We ran RPBE//r²SCAN+rVV10 on the etch step (*O)SiF3 + HF(g) + NH3(g) → *OH + NH3(g) + SiF4(g) (HF breaking the last Si-O back bond, with NH3 as the proton's relay; once the site has reacted with 2 HF) on α-cristobalite SiO2(101) surface with a coverage of 4.9 F/nm² (1.63 nm² slab model) (remark: r2SCAN+rVV10 missed its lab check on barriers; a barrierless path may exist; a higher saddle may lie on the way; the saddle covers only a later part of the step) and found that its activation barrier (from the start of the path) is 0.41 eV, its transition-state energy (relative to the separated reactants) is -0.30 eV and its overall barrier (largest rise from any state to a later one, desorption included) is 0.41 eV.
When the etch step (*Ge)SiBr3 + HF(g) → *GeH + SiBr3F(g) (HF breaking the last Si-Ge back bond) on (111) surface of germanium with every outermost atom terminated by a single hydrogen atom (1.25 nm² slab model) is calculated with HSE06-D3(BJ)//r²SCAN+rVV10 with a ωB97M-V cluster correction (remark: r2SCAN+rVV10 missed its lab check on barriers), the activation barrier (from the adsorbed state) is 2.11 eV, the transition-state energy (relative to the separated reactants) is 1.92 eV and the reverse barrier (from the adsorbed products) is 2.84 eV.
When the reaction O-H* + O-SiH(NMe2)2* → (O)2SiH(NMe2)* + HNMe2 (later ligand exchange; following O-H* + SiH(NMe2)3 → O-SiH(NMe2)2* + HNMe2; the grafted Si is bonded to one O of the surface) on Si(100)-2×1 surface with one OH and one H per dimer and all OH groups aligned on one side of the row (lateral cell size 1.18 nm²) is calculated with r²SCAN+rVV10 (remark: this method missed its lab check on barriers; may be largely strain), the activation barrier is 0.93 eV and the reverse barrier (from the adsorbed products) is 0.90 eV.
We ran rev-vdW-DF2//r²SCAN+rVV10 on the etch step (*Ge)2(*SiH)Ge• + CH3F(g) → (*Ge)2(*SiH)GeF + CH3(g) (the dangling bond taking F from CH3F) on Si0.5Ge0.5(100)-(2×1), with one H on each dimer atom (1.22 nm² cell) (remark: r2SCAN+rVV10 missed its lab check on barriers; one random arrangement of the alloy; semilocal DFT tends to lower or remove radicals' barriers) and found that its activation barrier (from the adsorbed state) is 0.92 eV, its transition-state energy (relative to the separated reactants) is 0.70 eV, its reverse barrier (from the adsorbed products) is 0.65 eV and its overall barrier (largest rise from any state to a later one, desorption included) is 0.92 eV.
We ran HSE06-D3(BJ)//r²SCAN+rVV10 with a ωB97M-V cluster correction on the etch step (*N)SiF3 + HF(g) + NH3(g) → *NH + NH3(g) + SiF4(g) (HF breaking the last Si-N back bond, with NH3 as the proton's relay; once the site has reacted with 2 HF) on β-Si3N4(0001) slab covered with 6.0 F/nm² and 6.0 NH/nm² (1.50 nm² slab model) (remark: r2SCAN+rVV10 missed its lab check on barriers) and found that its activation barrier (from an intermediate) is 1.21 eV, its transition-state energy (relative to the separated reactants) is 0.04 eV, its reverse barrier (from the adsorbed products) is 1.53 eV and its overall barrier (largest rise from any state to a later one, desorption included) is 1.21 eV.
When the reaction O-H* + Hf(MeCp)2Me(OMe) → O-Hf(MeCp)2Me* + MeOH (first ligand exchange) on hydroxylated monoclinic HfO2(-111), with 2.3 terminal OH and 2.3 bridging OH per nm² (1.31 nm² cell) is calculated with rev-vdW-DF2//r²SCAN+rVV10 (remark: r2SCAN+rVV10 missed its lab check on barriers; a lower path may exist), the activation barrier (largest rise from a minimum to a saddle) is 0.49 eV, the transition-state energy (relative to the separated reactants) is -0.59 eV and the reverse barrier (largest rise from a minimum to a saddle) is 0.28 eV.